DFT results

Compound, Space group, System, Theory, Remark, Surface energy [J/m²], experiment
BaAu2PbO4, C2/m, "(010) surface, 5.7 Å film", revPBE, doubtful: it includes the strain energy of another functional's geometry, 0.4, -
(110)-oriented cubic HgTe surface, F4̄3m, 13.8-Å-thick slab, MS2, doubtful: it includes the strain energy of another functional's geometry, 0.2, -
(112̄0)-oriented CuAl surface, P6̄m2, 7.0-Å-thick slab, EAM (force field), -, 1.5, -
(100)-oriented β-tin-type InSb surface, -, 17.4-Å-thick slab, DFT (LDA), -, 0.6, -
(112̄0)-oriented NbZrCN surface, R3m, 6.4-Å-thick slab, SevenNet-0 (machine-learned potential), -, 2.1, -
(100)-oriented InHg₃ surface, Pmmn, 8.5-Å-thick slab, PET-OMAD-S (machine-learned potential), -, 0.3, -
InAlPSb, R3m, "(11-20) surface, 4.2 Å film", DFT-PBE, doubtful: it includes the strain energy of another functional's geometry, 0.3, -
(010)-oriented GaPd₂ surface, Pnma, 6.2-Å-thick slab, DFT-PBE, -, 1.3, -
(100)-oriented MgO surface, P4₂/mnm, 8.3-Å-thick slab, DFT-PBE, -, 0.9, "MgO (NaCl structure, Fm-3m): surface energy = 1.2 J/m² ((100) face, cleavage)"
(100)-oriented CdK₂SiSe₄ surface, I4̄, 3.8-Å-thick slab, DFT-r2SCAN, doubtful: it includes the strain energy of another functional's geometry, 0.3, -
(010)-oriented SnSiO₄ surface, Cmmm, 6.4-Å-thick slab, DFT-r2SCAN, -, 1.2, -
(010)-oriented Cd₅SeTe₄ surface, R3m, 4.6-Å-thick slab, DFT-PBEsol, doubtful: it includes the strain energy of another functional's geometry, 0.2, -
(112̄0)-oriented WSiC₂ surface, P6₃mc, 7.7-Å-thick slab, PW91, doubtful: it includes the strain energy of another functional's geometry, 1.9, -
(112̄0)-oriented TiSiC₂ surface, P3m1, 8.0-Å-thick slab, DFT-r2SCAN, -, 2.1, -
(112̄0)-oriented CaKCO₃F surface, P6̄m2, 5.2-Å-thick slab, DFT (LDA), doubtful: it includes the strain energy of another functional's geometry, 0.6, -
(110)-oriented GaIrLi₂ surface, F4̄3m, 8.4-Å-thick slab, DFT-r2SCAN, doubtful: it includes the strain energy of another functional's geometry, 1.1, -
(112̄0)-oriented SnPb₄Se₅ surface, R3̄m, 8.7-Å-thick slab, DFT-r2SCAN, doubtful: it includes the strain energy of another functional's geometry, 0.3, -
(110)-oriented zinc-blende AlN surface, -, 6.2-Å-thick slab, SevenNet-l3i5 (machine-learned potential), -, 2.2, -
Sc2O3, P-3m1, "(0001) surface, 5.5 Å film", DFT-PBEsol, -, 0.6, -
CdO, Fm-3m, "(001) surface, 12.0 Å film", DFT-PBEsol, doubtful: it includes the strain energy of another functional's geometry, 0.7, "CdO (Fm-3m): mean surface energy = 0.5 J/m² (rough surface enthalpy from heat of dissolution of powder, heat of solution calorimetry)"
(112̄0)-oriented AlGaP₂ surface, P3m1, 7.7-Å-thick slab, DFT-PBEsol, -, 0.8, -
(0001)-oriented 4H-Ag surface, -, 7.3-Å-thick slab, PET-OMat-S (machine-learned potential), -, 0.7, Ag (Fm-3m): mean surface energy = 1.14 J/m²
(112̄0)-oriented AlGaN₂ surface, R3̄m, 8.9-Å-thick slab, MACE-MPA-0 (machine-learned potential), -, 1.9, -
(111)-oriented OsMg₂H₆ surface, Fm3̄m, 7.6-Å-thick slab, SCAN, doubtful: it includes the strain energy of another functional's geometry, 0.6, -
(101̄0)-oriented AlCo surface, R3̄m, 3.9-Å-thick slab, DFT-PBE, doubtful: it includes the strain energy of another functional's geometry, 1.9, -
(110)-oriented SnNi₂Mg surface, Fm3̄m, 8.7-Å-thick slab, DFT-PBE, -, 1.0, -
(112̄0)-oriented TaSiC₂ surface, R3m, 4.8-Å-thick slab, DFT-PBE, doubtful: it includes the strain energy of another functional's geometry, 2.0, -
(111)-oriented Pd₃Gd surface, Pm3̄m, 4.7-Å-thick slab, DFT-PBEsol, -, 1.5, -
(112̄0)-oriented 2H-CoAgO₂ surface, P6₃/mmc, 5.8-Å-thick slab, DFT-r2SCAN, doubtful: it includes the strain energy of another functional's geometry, 1.6, -
MgZnO2, P-6m2, "(11-20) surface, 7.0 Å film", DFT (LDA), -, 1.5, -
(001)-oriented PtS₂ surface, Pa3̄, 8.7-Å-thick slab, DFT-PBE, doubtful: it includes the strain energy of another functional's geometry, -0.4, -
Co, Fm-3m, "(001) surface, 3.5 Å film", CHGNet 0.3.0 (machine-learned potential), -, 1.6, Co (Fm-3m): mean surface energy = 1.95 J/m² (solid at melting point)